r2SCAN molecular dynamics run on (110) surface of aluminum, initially bare, with 2.2 oxygen atoms added per square nanometer, recoil ejection of O from the surface, individual trajectory of oxygen recoiling perpendicularly outward from the very top of the slab, initial kinetic energy 9.691 eV, 3 O–Al bonds to the surface, 0 K, 0.90 nm² cell finished: instantaneous restoring force experienced by O at time 5.07 fs = 3.68 eV/Å, instantaneous restoring force experienced by O at time 10.69 fs = 4.68 eV/Å, instantaneous restoring force experienced by O at time 16.22 fs = 4.29 eV/Å, instantaneous restoring force experienced by O at time 24.2 fs = 1.80 eV/Å, instantaneous restoring force experienced by O at time 33.48 fs = 1.38 eV/Å, instantaneous restoring force experienced by O at time 44.23 fs = 0.81 eV/Å
PBEsol on HSE06 geometries run on cubic Y2O3 in Ia-3, Sn on Y's site, charge 0, spin 1/2, on the Y site with 6 O at a mean 2.28 Å, about S6 symmetry, nucleus: Y with 6 O at 2.25 to 2.33 Å, 4.0 Å from the atom with the most spin, mean of 6 alike (remark: this charge is never the stable one; the isotropic part lacks core polarization) finished: ⁸⁹Y isotropic hyperfine coupling constant = -4.17 MHz, ⁸⁹Y uniaxial hyperfine constant (A∥ − a_iso)/2 = -0.30 MHz
optB88-vdW//rev-vdW-DF2 run on Ti(CH3CH(CH3)O)4 adsorbed on Si/Ti-terminated C54-TiSi2(131) (axes a < b < c) (remark: the same calculation in rev-vdW-DF2 missed its lab check) finished: adsorption energy E_ads (negative = bound) = -4.01 eV, E_form using solid Ti and CH4, H2O and H2 gases as references = -0.21 eV
DD-r2SCAN run on c-silicon, In–C complex (In(Si)–C(i)), total spin moment of 1 μB in the 0 charge state and 0 μB in the -1 charge state finished: transition level ε(0/-) measured from the VBM = 0.66 eV, transition level ε(0/-) measured down from the CBM = 0.49 eV
BEEF-vdW on rev-vdW-DF2 geometries run on clean AlN(10-10), ordered monolayer of the carboxylic acid C13H10O2 (R-COOH → RCOO* + H*, R = biphenyl-4-yl, H* on a surface anion), 4.32 molecules/nm², 2 per cell (remark: not checked against measurements) finished: reaction energy per molecule relative to the uncoated surface and gas-phase molecules (negative = favorable) = -4.35 eV
RPBE run on Ar at the coincidence interface of Mo(110) with TiN(001), one solute atom per 0.84 nm², matched at 12:10 surface cells, rotated by 26.2°, TiN strained by -1.9% and -4.1% (remark: the same calculation in r2SCAN missed its lab check; an idealized interface, with no sites tried inside the TiN; the fracture surfaces are metastable) finished: free-surface minus interface segregation energy per solute atom (Rice-Wang, negative = embrittling), with the solute on the Mo fracture surface = -5.09 eV
rev-vdW-DF2 run on reaction Al(N(CH3)2)(iPr-amd)* → Al(N(CH3)2)* + iPr-amd* on Al/Cu-terminated θ-CuAl2(101), iPr-amd: N,N'-diisopropylacetamidinate (remark: this method missed its lab check; the saddle has no imaginary mode on a rigid slab; the surface itself rearranges; the barrier may be too low, as DFT didn't follow the whole path; DFT didn't follow the whole path) finished: activation barrier relative to the adsorbed reactant = 1.57 eV
DD-PBE0 on HSE06 geometries run on 4H-silicon carbide, Sc–O complex (Sc(Si)–O(i)), 4H polytype, charge 0, spin 1/2, on the quasi-cubic site of Si, about Cs symmetry, nucleus: Sc with 1 O at 2.03 Å and 5 C at 2.08 to 2.77 Å, part of the defect, 2.42 Å from the atom with the most spin finished: Voronoi spin population of the atom = 0.075 electrons
ωB97M-V/C-PCM//B3LYP-D4 run on cleavage of the Ga–As bond by HF in water for the Ga(OH)2(H2O)-AsH2 cluster model of GaAs, explicit solvation by 2 further H2O, 1 mol dm⁻³ etchant, mechanism in which the metal first coordinates the new ligand (remark: this method missed its lab check; the metal has fewer neighbors than in many solids, so may react far more easily than its film; the metal may hold too few waters; ωB97M-V's barriers on metals are below measured ones) finished: ΔG‡ at 25 °C (maximum rise in G from the reactants or any prior minimum) = 89.2 kJ mol⁻¹, log10 of the pseudo-first-order Eyring rate constant per bond in s⁻¹ at 25 °C and 1 mol/L etchant = -2.8
r2SCAN on PBEsol geometries run on nickel monoaluminide (NiAl) in Pm-3m, #221, F randomly substituted for Ni, 11.8 defects per 100 lattice sites, i.e. 24% of the Ni sublattice (remark: the lattice partly rebuilt itself on relaxing) finished: rough proportion of the projected density of states (PDOS) at the Fermi energy due to nickel = 86 %, rough proportion of the projected density of states (PDOS) at the Fermi energy due to aluminum = 12 %, rough proportion of the projected density of states (PDOS) at the Fermi energy due to fluorine = 2 %
HSE06 run on diamond (carbon), substitutional In atom (In(C)), charge 0, spin 1/2, about C3v symmetry, nucleus: C with 4 C at 1.52 to 1.55 Å, 5.41 Å from the atom with the most spin, mean of 3 alike finished: A_iso(¹³C) = 5.25 MHz, axial component b of the carbon-13 hyperfine tensor (A∥ = a + 2b) = 1.22 MHz, Voronoi spin population of the atom = 0.008 electrons, l = 0 projected spin population in the atom's PAW sphere = 0.001 electrons, integrated p spin density inside the atomic PAW sphere = 0.005 electrons
DD-r2SCAN run on hexagonal lanthanum oxide, C at the O position (C(O)), total magnetic moment 0 μB for q = +6 and 1 μB for q = +5, metastable configuration at q = +6 (remark: one charge is never the lowest (negative U); an unsure charge correction; such values missed their lab check) finished: relaxation energy in charge state +6, from the equilibrium geometry of charge state +5 = 2.32 eV, Huang-Rhys parameter for charge state +6, from the relaxed geometry of charge state +5 = 54, effective phonon energy at charge +6, +6/+5 configuration coordinate = 41 meV, relaxation energy in charge state +5, from the equilibrium geometry of charge state +6 = 1.66 eV, Huang-Rhys parameter for charge state +5, from the relaxed geometry of charge state +6 = 37, effective phonon energy at charge +5, +6/+5 configuration coordinate = 43 meV
ωB97X-D3(BJ) run on reactant complex (RC) of the protolysis In(OH)F2(g) + H2O(g) → In(OH)2F(g) + HF(g), S = 0 finished: relative entropy at 298 K and 1 bar (vs. separated reactants) = -130.2 J/(mol K), Hirshfeld partial charge summed over the first reactant's atoms = -0.22 e
LAK ΔSCF on r2SCAN geometries run on amorphous In-Ga-Zn oxide (In:Ga:Zn = 2:1:3), O atom (neighbours Ga at 1.92 Å (which has 4 O), In at 2.19 Å (6 O), In at 2.21 Å (5 O), In at 2.43 Å (6 O); 2.69 Å from the defect) at an O vacancy (charge +2; the missing O was bonded to 3 In and 1 Zn; nearest metals In at 2.2 Å, Zn at 2.4 Å, In at 2.4 Å, In at 2.5 Å and Zn at 2.8 Å) (remark: not checked against measurements; a learned potential made the glass; without the cell's charged background, about 0.2 eV higher per unit of positive charge) finished: O 1s XPS binding energy shift vs. the mean over O atoms in the defect-free film = 0.74 eV
BEEF-vdW on rev-vdW-DF2 geometries run on hydroxylated m-ZrO2(-111), 4.5 bridging OH groups per nm², ordered monolayer of the aminosilane C16H37NSi (O-H* + R-SiMe2(NMe2) → O-SiMe2R* + HNMe2, R = dodecyl), 2.25 molecules/nm², 1 per cell (remark: not checked against measurements; includes a rearrangement of the surface) finished: reaction energy per molecule relative to the uncoated surface and gas-phase molecules (negative = favorable) = -1.65 eV
HSE06 ΔSCF on r2SCAN+rVV10 geometries run on bare anatase TiO2(101), surface Ti atom (bonded to 5 O, and to F of the adsorbate; 0.5 Å below the adsorbate-free surface's top heavy atom; one of 2 alike) beside reacted NF3 (split into NO (with O from the slab, with no bond to the surface) and 3 × F (on Ti)), coverage 0.86 per nm² (remark: its lab check passed, but had no case like this; other products may be lower; less sure for a transition metal in a compound) finished: Ti 2p3/2 BE shift from the substrate signal = 0.27 eV